LDA on rescaled PBEsol geometries predicts that a kink in the step along [1-11] on the (110) surface of Mo (Im-3m) (unreconstructed, from the vicinal (17 14 -5) and (15 10 -3) surfaces with kinks 11.7 and 9.9 Å apart and terraces 9.1 and 8.7 Å wide, mean of its two sorts of kink) (remark: the same calculation in r2SCAN+rVV10 missed its lab check) has an E_kink of 314 meV, an inverse linear density of thermal kinks estimated at 25 °C with no kink–kink interaction of 27000 nm, an inverse linear density of thermal kinks estimated at 200 °C with no kink–kink interaction of 300 nm and an inverse linear density of thermal kinks estimated at 400 °C with no kink–kink interaction of 31 nm.

r2SCAN+rVV10//rev-vdW-DF2 gives the reaction Co(iPr-dad)* → Co* + iPr-dad* on Si-terminated CoSi2(111) (iPr-dad: 1,4-diisopropyl-1,4-diazabutadiene) (remark: the same calculation in rev-vdW-DF2 missed its lab check; the saddle has no imaginary mode on a rigid slab; the surface itself rearranges; a much lower path may exist; DFT didn't follow the whole path) an activation barrier relative to the adsorbed reactant of 1.67 eV.

r2SCAN on HSE06 geometries predicts that F on C's site in C (Fd-3m) (charge +2, spin 1/2, about C3v symmetry) has a net spin magnetization summed over all C sites of 0.93 electrons and a net spin magnetization summed over all F sites of 0.07 electrons.

DFT-HSE06 predicts that Ta substitution at Mo paired with a neighbouring H adatom, free-standing 2D 2H-MoTe2 (remark: the same atoms are lower as another defect; such sites, shapes and spins missed their lab check) has a total magnetic moment (spin only) in charge state +1 of 1 Bohr magnetons, a d_min(Ta–H) in charge state +1 of 1.84 Å, a Bader partial charge on the Ta atom, cell charge +1 of 1.31 e, a d_min(H–Ta) in charge state +1 of 1.84 Å, a Bader partial charge on the H atom, cell charge +1 of -0.26 e and a total magnetic moment (spin only) in charge state 0 of 0.0 Bohr magnetons.

rev-vdW-DF2 gives inward diffusion of O at the Si-terminated TaSi2(10-12) surface (the most weakly bound atom of an adsorbed layer of 4.9 O atoms/nm² (5 per cell), with the others left on the surface, from its most stable site on the surface to that up to 2.15 Å deep) (remark: not checked against measurements; the saddle leads to a state with a displaced host atom) an Ea (overall, without ZPE) of 1.60 eV, a ΔE_ZPE (transition state minus initial state) of -0.02 eV and a ν0(300 °C) of 7.5e+12 s⁻¹.

HSE06 (relaxed in HSE06) + transition-state theory with r2SCAN prefactors predicts that a V_O+2H complex in a-InGaZnO4 (averaged over sites) (remark: a learned potential made the glass; not checked against measurements) has a log10 of the rate per second for two H on metal sites converting to one H on metal and a hydroxyl, lowest-barrier path, charge 0, at 100 °C of -3.3, a log10 of the rate per second for two H on metal sites converting to one H on metal and a hydroxyl, lowest-barrier path, charge 0, at 250 °C of 1.5 and a log10 of the rate per second for two H on metal sites converting to one H on metal and a hydroxyl, lowest-barrier path, charge 0, at 400 °C of 4.2.

DD-PBE0 on HSE06 geometries gives a Fe dopant on a Ti site in anatase titanium(IV) oxide (I4_1/amd) (spin-5/2 center with net charge -1 and nearly D2d geometry) a net spin magnetization summed over all Fe sites of 4.20 electrons, a net spin magnetization summed over all O sites of 0.67 electrons and a net spin magnetization summed over all Ti sites of 0.13 electrons.

RPBE predicts that C2H4 adsorbed on bare Ir(111) (coverage 0.98 per nm², intact) (remark: the same calculation in r2SCAN+rVV10 missed its lab check) has an Ead (negative values indicate attraction to the surface) of -0.52 eV.